With HISS, we obtain for substitutional N on the O site plus added F near the a-SiO2/a-InGaZnO4 heterointerface (interface model 2) (6.4 Å into the a-InGaZnO4 from interface 1) (remark: one site in one model; includes a wider rearrangement of the stack; an unsure charge correction; not checked against measurements) a reaction energy of passivation with F2 as the atomic reservoir, EF at midgap of amorphous InGaZnO4 (negative if exothermic) of -1.58 eV and a defect passivation energy using HF precursor, 1/2 H2 released, mid-gap Fermi level of amorphous InGaZnO4 (negative = energy released) of 1.46 eV.